ωB97X-D3(BJ) gives the transition state of the gas-phase reaction Hf(CH3)2Cp2 + Si(OH)3(Si(OH)3) → Hf(Si(OH)3)(CH3)Cp2 + Si(OH)3(CH3) (singlet path, step 2 of 2; second reactant: a molecular model of an oxygen vacancy, which is an Si-Si bond; surface modeled: silica) (remark: another of the model's groups binds in the highest saddle, which may lie too low) a magnitude of ν_imag of 74 1/cm, an additional inter-reactant Hf–Si bond distance of 3.42 Å, a Hf–Si Mayer BO (additional inter-reactant bond) of 0.16, an additional inter-reactant Hf–O bond distance of 2.16 Å, a Hf–O Mayer BO (additional inter-reactant bond) of 0.49 and an overall charge on the first reactant's atoms by Hirshfeld (stockholder) partitioning of 0.22 e.
ωB97X-V predicts that the transition state for the gas-phase ligand-exchange reaction WHCl5 + BH3 → WH2Cl4 + BH2Cl (2-step reaction in the singlet state, step 2) has a magnitude of ν_imag of 91 1/cm, an additional inter-reactant W–B bond distance of 3.11 Å, a W–B Mayer BO (additional inter-reactant bond) of 0.12 and an overall charge on the first reactant's atoms by Hirshfeld (stockholder) partitioning of 0.08 e.
ωB97X-D3(BJ) gives the transition state of the gas-phase protolysis TaI5 + H2O2 → Ta(OOH)I4 + HI (singlet path) a magnitude of ν_imag of 865 1/cm and an overall charge on the first reactant's atoms by Hirshfeld (stockholder) partitioning of -0.08 e.
ωB97X-D3(BJ) predicts that the transition state of the gas-phase oxygen transfer Rh(EtCp) + N2O → RhO(EtCp) + N2 (triplet channel) has a magnitude of ν_imag of 614 1/cm, an additional inter-reactant Rh–N bond distance of 2.26 Å, a Rh–N Mayer BO (additional inter-reactant bond) of 0.34, an overall charge on the first reactant's atoms by Hirshfeld (stockholder) partitioning of 0.34 e and an α minus β electron population on the first reactant's atoms of 1.02.
ωB97X-D3(BJ) predicts that the transition state of the gas-phase abstraction Ni(Me-amd)2 + H → Ni(CH3NC(CH2)NCH3)(Me-amd) + H2 (doublet path; Me-amd: N,N'-dimethylacetamidinate) has a magnitude of ν_imag of 1508 1/cm, an overall charge on the first reactant's atoms by Hirshfeld (stockholder) partitioning of 0.01 e and an α minus β electron population on the first reactant's atoms of 0.56.